DFT results

DFT-HSE06 gives a (110) film of Cs2TlVF6 (about 13 Å thick) a maximum local spin moment of 1.661 μB.
DFT (LDA) predicts that TaPt6Ga (P4/mmm) has a density of states N(E) averaged over approximately EF ± 0.4 eV of 0.329 states/eV per atom.
r2SCAN+SOC gives the (100) face of GaPt2Sc2 (Immm, No. 71) (6.3 Å film) (remark: doubtful: it includes the strain energy of another functional's geometry) a surface formation energy of 1.6 J/m^2.
DFT-r2SCAN gives W6NbTa5 (Immm, No. 71) a length of lattice vector a of 4.566 Å, a unit-cell edge length b of 6.456 Å, a length of lattice vector c of 13.66 Å, a ρ_calc of 17.32 g/cm³, a mean NN distance of 2.788 Å and a shortest interatomic distance of 2.786 Å.